Computed values

Within rev-vdW-DF2, Ru6 cluster on defective freestanding 1L-MoS₂, with 1 of every 16 top-face S atoms missing (unreacted with the surface) (remark: the same calculation in r2SCAN+rVV10 missed its lab check; the flat form isn't level) is found to have an energy of the heaped or upright form less the flat-lying form of -1.29 eV.

Within RPBE, a 6-atom Rh cluster on Ag(111) (unreacted with the surface) (remark: the same calculation in r2SCAN+rVV10 missed its lab check; the program warned about an electronic state) is found to have an energy of the heaped or upright form less the flat-lying form of 0.18 eV.

Within r2SCAN+rVV10, the Mo_2 cluster on α-Al₂O₃(0001) hydroxylated with 15.3 bridging OH per nm² (unreacted with the surface) (remark: this method missed its lab check; the flat form isn't level) is found to have an energy of the heaped or upright form less the flat-lying form of -0.26 eV.

6-atom molybdenum cluster on the (111) surface of platinum (unreacted with the surface) was studied in DFT (PBEsol) (remark: the same calculation in r2SCAN+rVV10 missed its lab check; rests on an intact structure that is metastable against reacting with the surface), where its energy of the heaped or upright form less the flat-lying form equals 0.53 eV.

a 2-atom Pt cluster on TiN(111), with a full layer of NH in the places of the next N (unreacted with the surface) was studied in r2SCAN+rVV10 (remark: this method missed its lab check; rests on an intact structure that is metastable against reacting with the surface; an idealized termination), where its energy of the heaped or upright form less the flat-lying form equals -0.65 eV.

a 3-atom Sb cluster on monolayer WSe2 (unreacted with the surface) was studied in r2SCAN+rVV10 (remark: this method missed its lab check), where its energy of the heaped or upright form less the flat-lying form equals 0.20 eV.

a 6-atom Ta cluster on bare GaN(10-10) (unreacted with the surface) was studied in rev-vdW-DF2 (remark: the same calculation in r2SCAN+rVV10 missed its lab check; a larger cell may hold a lower, longer shape; rests on an intact structure that is metastable against reacting with the surface; the flat form isn't level), where its energy of the heaped or upright form less the flat-lying form equals 0.53 eV.

Within r2SCAN+rVV10, a 6-atom Bi cluster on bare tetragonal W2N(001), of the β-Mo2N type (unreacted with the surface) (remark: this method missed its lab check; a larger cell may hold a lower, longer shape; the program warned about an electronic state; the slab's magnetism may be an artefact; the surface is metastable, as it has a lower form) is found to have an energy of the heaped or upright form less the flat-lying form of 2.61 eV.

Within HSE06+D3(BJ)//r2SCAN+rVV10, a 6-atom Au cluster on bare Si(100), with buckled dimers (p(2×2)) (unreacted with the surface) (remark: the same calculation in r2SCAN+rVV10 missed its lab check; a larger cell may hold a lower, longer shape; rests on an intact structure that is metastable against reacting with the surface) is found to have an energy of the heaped or upright form less the flat-lying form of 0.97 eV.

Within r2SCAN+rVV10, a supported Bi_3 cluster on Ru(0001) with a quarter-monolayer (2×2) adlayer of hcp-site O (unreacted with the surface) (remark: this method missed its lab check; the slab's magnetism may be an artefact) is found to have an energy of the heaped or upright form less the flat-lying form of 2.76 eV.

a 5-atom Cu cluster on bare rutile TiO2(110) (unreacted with the surface) was studied in rev-vdW-DF2 (remark: the same calculation in r2SCAN+rVV10 missed its lab check; depends on the slab's thickness), where its energy of the heaped or upright form less the flat-lying form equals 0.58 eV.

Within r2SCAN+rVV10, 6-atom bismuth cluster on the (0001) surface of titanium (unreacted with the surface) (remark: this method missed its lab check; a larger cell may hold a lower, longer shape; the slab's magnetism may be an artefact) is found to have an energy of the heaped or upright form less the flat-lying form of 5.87 eV.

a 4-atom Mo cluster on Ta(110) (unreacted with the surface) was studied in RPBE (remark: the same calculation in r2SCAN+rVV10 missed its lab check), where its energy of the heaped or upright form less the flat-lying form equals 1.88 eV.

Within DFT (PBEsol), Nb_6 on 2D hexagonal BN (monolayer) (unreacted with the surface) (remark: the same calculation in r2SCAN+rVV10 missed its lab check) is found to have an energy of the heaped or upright form less the flat-lying form of -1.21 eV.

Within r2SCAN+rVV10, a 5-atom Ta cluster on Cu(111) (unreacted with the surface) (remark: this method missed its lab check) is found to have an energy of the heaped or upright form less the flat-lying form of -0.24 eV.

Within r2SCAN+rVV10, an adsorbed tantalum cluster of 6 atoms on clean monoclinic HfO₂(-111) (unreacted with the surface) (remark: this method missed its lab check; the program warned about an electronic state; the flat form isn't level) is found to have an energy of the heaped or upright form less the flat-lying form of -1.37 eV.

Within r2SCAN+rVV10, a cluster of 5 Co atoms on the clean β-Mo₂N(001) surface (unreacted with the surface) (remark: this method missed its lab check; rests on an intact structure that is metastable against reacting with the surface; the program warned about an electronic state; the slab's magnetism may be an artefact) is found to have an energy of the heaped or upright form less the flat-lying form of 0.26 eV.

a 2-atom Cu cluster on bare hexagonal La2O3(0001) (unreacted with the surface) was studied in r2SCAN+rVV10 (remark: this method missed its lab check), where its energy of the heaped or upright form less the flat-lying form equals 0.32 eV.

Within DFT (PBEsol), Sb_5 cluster on graphene (unreacted with the surface) (remark: the same calculation in r2SCAN+rVV10 missed its lab check) is found to have an energy of the heaped or upright form less the flat-lying form of -1.02 eV.

Within rev-vdW-DF2, Cu_2 cluster on monolayer MoSe₂ (unreacted with the surface) (remark: the same calculation in r2SCAN+rVV10 missed its lab check) is found to have an energy of the heaped or upright form less the flat-lying form of -0.10 eV.

Within DFT (PBEsol), a 4-atom Ag cluster on α-cristobalite SiO2(101) with 4.9 single silanols per nm² (unreacted with the surface) (remark: the same calculation in r2SCAN+rVV10 missed its lab check; may include a change of the surface itself) is found to have an energy of the heaped or upright form less the flat-lying form of -0.02 eV.

Within DFT (PBEsol), Mo_2 cluster on monolayer MoTe₂ (unreacted with the surface) (remark: the same calculation in r2SCAN+rVV10 missed its lab check; rests on an intact structure that is metastable against reacting with the surface) is found to have an energy of the heaped or upright form less the flat-lying form of 0.30 eV.

Within DFT (PBEsol), a 4-atom Ru cluster on bare MgO(100) (unreacted with the surface) (remark: the same calculation in r2SCAN+rVV10 missed its lab check) is found to have an energy of the heaped or upright form less the flat-lying form of 0.84 eV.

the Cu_6 cluster on H-terminated 4H-SiC(0001) (one H per top-layer Si atom) (unreacted with the surface) was studied in rev-vdW-DF2 (remark: the same calculation in r2SCAN+rVV10 missed its lab check; rests on an intact structure that is metastable against reacting with the surface), where its energy of the heaped or upright form less the flat-lying form equals -0.62 eV.

Within rev-vdW-DF2, the Cu_5 cluster on the clean wurtzite ZnO(10-10) surface (unreacted with the surface) (remark: the same calculation in r2SCAN+rVV10 missed its lab check) is found to have an energy of the heaped or upright form less the flat-lying form of 0.35 eV.

a 3-atom Al cluster on the bare, p(2×2)-reconstructed Ge(100) surface with buckled dimers (unreacted with the surface) was studied in rev-vdW-DF2 (remark: the same calculation in r2SCAN+rVV10 missed its lab check; may include a change of the surface itself), where its energy of the heaped or upright form less the flat-lying form equals 1.41 eV.

6-atom platinum cluster on the (110) surface of molybdenum (unreacted with the surface) was studied in DFT (PBEsol) (remark: the same calculation in r2SCAN+rVV10 missed its lab check), where its energy of the heaped or upright form less the flat-lying form equals 2.37 eV.

Within r2SCAN+rVV10, a 3-atom Ag cluster on bare TiC(100) (unreacted with the surface) (remark: this method missed its lab check) is found to have an energy of the heaped or upright form less the flat-lying form of 0.06 eV.

Within RPBE, a 5-atom Mo cluster on bare cubic TaN(100), distorted (unreacted with the surface) (remark: the same calculation in r2SCAN+rVV10 missed its lab check; rests on an intact structure that is metastable against reacting with the surface; a soft, vacancy-free slab, unlike the real crystal) is found to have an energy of the heaped or upright form less the flat-lying form of -0.39 eV.

an adsorbed silver cluster of 3 atoms on the clean W-terminated WC(0001) surface (unreacted with the surface) was studied in r2SCAN+rVV10 (remark: this method missed its lab check), where its energy of the heaped or upright form less the flat-lying form equals 1.04 eV.

a 6-atom Al cluster on Al(111) (unreacted with the surface) was studied in DFT (PBEsol) (remark: the same calculation in r2SCAN+rVV10 missed its lab check; a larger cell may hold a lower, longer shape), where its energy of the heaped or upright form less the flat-lying form equals 0.44 eV.

Within r2SCAN+rVV10, Ir4/Ir(111) (unreacted with the surface) (remark: this method missed its lab check; a larger cell may hold a lower, longer shape) is found to have an energy of the heaped or upright form less the flat-lying form of 0.63 eV.